| Compound | Symmetry | System | Functional | Remark | Result |
|---|---|---|---|---|---|
| SnSiGeO6 | P1 | +0.8% biaxial strain in the (010) plane | DFT-r2SCAN | doubtful | hole conductivity effective mass (directional harmonic mean) 4.094 m_0 |
| Ag₉Al₅Ga | R3, #146 | - | DFT-HSE06 | - | calculated energy band gap 0.0 eV |
| CaF₆LiLu | P3, #143 | uniaxial strain ε = -0.8% along [1-100] | MACE-MPA-0 (machine-learned potential) | - | mean atomic volume 11 Å³ per atom |
| ZnSc2O | R-3m | - | BLYP | - | average DOS within approximately ±0.2 eV of the Fermi level 0.658 states/eV per atom; mean Fermi velocity ⟨vF⟩ 3.156 10⁵ m/s |
| silicon(IV) iodide (SiI₄) | I-43m, #217 | - | MGGAC | - | median photon energy hν for optical transitions 8.622 eV |
| AsIn₃Sb₂ | Cm, #8 | - | DFT-PBEsol | - | mean first-shell distance at the In site 3.122 Å |
| Cl₅K₂Ni | I4mm, #107 | lattice parameters set to Rb₂NiCl₅ values | HISS | - | highest spin moment of any atom 1.028 μ_B |
| Co₆Ir | R-3m, #166 | - | SevenNet-l3i5 (machine-learned potential) | - | incompressibility 207 GPa |
| Ba₃Mn₂S₆ | I4/mmm, #139 | AFM stacking of FM (100) layers | BEEF-vdW | - | magnetic moment 0.0 μ_B/atom |
| BiNaSTe | R3m, #160 | - | optPBE-vdW | - | mean atomic volume 29 Å³ per atom |
| BiCuS₂SeSr | Cmcm, #63 | lattice parameters set to SrYCuS₂Se values | DFT-PBEsol | - | calculated energy band gap 1.6 eV |
| Pb3Sn2HgSe6 | C2/m | - | PET-MAD-S 1.6 (machine-learned potential) | - | softest optical mode frequency at q = 0 (negative if unstable) 30.30 cm⁻¹ |
| PtS₂Te₂V | P2/m, #10 | - | rev-vdW-DF2 | - | formation energy per atom -0.5 eV per atom |
| AuMgP | P6₃/mmc, #194 | - | TM | - | calculated energy band gap 0.0 eV |
| Al₆TiW | C2/m, #12 | uniaxial strain ε = +1% along [100] | DFT-r2SCAN | - | lattice constant a 9.298 Å; lattice parameter b 3.769 Å; c-axis length 7.635 Å; calculated density 5.374 g/cc; mean nearest-neighbor separation 2.678 Å; minimum first-shell distance around Ti 2.681 Å |
| tin(IV) oxide (SnO₂) | P6₂22, #180 | - | DFT-r2SCAN | doubtful | hole conductivity effective mass (directional harmonic mean) 6.465 m_0 |